Simulation summary

formula; symmetry; system; functional; remark; result
orthorhombic In2Ga2AlAs5; Imm2; +1.2% biaxial strain in the (001) plane; PET-MAD-S 1.6 (machine-learned potential); -; "energy relative to the unstrained cell 1.984 meV/atom; mean in-plane stress, positive in tension 1.045 GPa"
rhombohedral Sc3HfIr8; R3m; -; PBE+rVV10L; doubtful: it includes the strain energy of another functional's geometry; formation energy -0.71 eV/atom
trigonal Al3PAs2; P3m1; -; DFT (r2SCAN); -; "elastic constant C13 39.74 GPa; elastic constant C33 162.1 GPa; elastic constant C44 41.55 GPa; Poisson's ratio (Hill average) 0.255; Vickers hardness (empirical estimate) 7.114 GPa; longitudinal speed of sound in a polycrystal 6.609 km/s"
tetragonal Pb3HfTi2O9; P4mm; -; SevenNet-l3i5 (machine-learned potential); -; "shear modulus (Hill average) 25.58 GPa; Young's modulus (Hill average) 66.71 GPa; elastic constant C11 194.0 GPa; elastic constant C12 85.79 GPa; elastic constant C13 60.59 GPa; elastic constant C33 33.98 GPa"